[r2SCAN] Cu6Au2Ga (space group C2/m): electrons per atom (filled shells, Ga 4p) = 2.7, band centre from the Fermi level (filled shells, Ga 4p) = -4.12 eV
[r2SCAN] Hf2CoRh (space group P4/mmm): field gradient Vzz (Hf) = -2.09 ×10²¹ V/m², field gradient's asymmetry (Hf) = 0.00, quadrupole coupling size (Hf) = 170 MHz, highest NQR line (Hf) = 36.5 MHz, field gradient Vzz (Co) = 0.57 ×10²¹ V/m², field gradient's asymmetry (Co) = 0.00
[r2SCAN+rVV10] C22H32S4 (space group P-1): elastic constant (C24) = 0.5 GPa, elastic constant (C25) = 0.8 GPa, elastic constant (C26) = -0.4 GPa, elastic constant (C34) = 1.4 GPa, elastic constant (C35) = 10.6 GPa, elastic constant (C36) = 2.0 GPa
[r2SCAN+rVV10] C18H19NO (space group P-1): volume = 9.2 Å³ per atom